{"formula": "ordered Mg₀.₈Zn₀.₂O", "sg": "I4/mmm", "case": "ε_biax = +2.4% in the (001) plane", "xc": "DFT-r2SCAN", "κ_l,avg (300 K) [W/m-K]": 15.65, "κ_L perpendicular to c at 300 K [W/m-K]": 16.27, "mean κ_lat of the monoisotopic crystal at T = 300 K [W/m-K]": 16.06}
{"formula": "platinum monogermanide (PtGe)", "sg": "P4/nmm", "xc": "DFT-PBEsol", "remark": "doubtful", "Fermi-surface average of v_F [10⁵ m/s]": 8.163}
{"formula": "arsenic mononitride (AsN)", "sg": "C2/m", "xc": "DFT (LDA)", "calculated smallest valence-to-conduction band gap at the same k-point [eV]": 1.915}
{"formula": "Cd₂S₃Zn", "sg": "P3̄m1", "xc": "DFT-HSE06", "cell volume per atom [A^3/atom]": 18.9}